Compound; Space group; Case; Theory; Result; observed
tetragonal Fe4MnCoPt4Ni2; P4mm; (2+2) SL; GGA-PBEsol; "density ρ 13.49 g cm⁻³; ⟨d_NN⟩ 2.564 Å; a-axis length 2.657 Å; length of lattice vector c 43.05 Å; mean Co–neighbor distance (12 nearest neighbors) 2.577 Å; mean Mn–neighbor distance (12 nearest neighbors) 2.617 Å"; -
monoclinic RbHTe; P21/m; -; HSE; "density ρ 3.308 g cm⁻³; ⟨d_NN⟩ 2.205 Å; a-axis length 5.033 Å; b 5.733 Å; length of lattice vector c 7.629 Å; ∠(a, c) of the conventional cell 102.5 deg"; -
hexagonal close-packed tin; -; -; r²SCAN; "density ρ 7.298 g cm⁻³; mean Sn–neighbor distance (12 nearest neighbors) 3.368 Å"; Sn (white tin, I41/amd): density = 7.28 g/cm³ (293 K)
orthorhombic LaPdGa2Ge; Imm2; -; r²SCAN; "density ρ 7.763 g cm⁻³; ⟨d_NN⟩ 2.681 Å; a-axis length 4.229 Å; b 4.310 Å; length of lattice vector c 10.74 Å; mean Ge–neighbor distance (5 nearest neighbors) 2.572 Å"; -
cubic Ba3GeO; Pm-3m; -; r²SCAN; "density ρ 5.369 g cm⁻³; ⟨d_NN⟩ 2.907 Å; a-axis length 5.370 Å; mean Ge–neighbor distance (12 nearest neighbors) 3.797 Å"; -
monoclinic ZrSnSe2S2; C2; (1+1) SL; GGA-PBEsol; "density ρ 4.088 g cm⁻³; ⟨d_NN⟩ 2.453 Å; a-axis length 8.098 Å; b 10.66 Å; length of lattice vector c 5.728 Å; ∠(a, c) of the conventional cell 134.8 deg"; -
orthorhombic Y4Ru2Zn2BC; Pmma; (2+2) SL; r²SCAN; "density ρ 6.047 g cm⁻³; ⟨d_NN⟩ 2.403 Å; a-axis length 7.080 Å; b 3.889 Å; length of lattice vector c 14.19 Å; mean C–neighbor distance (2 nearest neighbors) 1.945 Å"; -
tetragonal Mo2IrCo; I4/mmm; -; r²SCAN; "density ρ 13.35 g cm⁻³; ⟨d_NN⟩ 2.680 Å; a-axis length 3.790 Å; length of lattice vector c 7.672 Å; mean Ir–neighbor distance (12 nearest neighbors) 2.691 Å"; -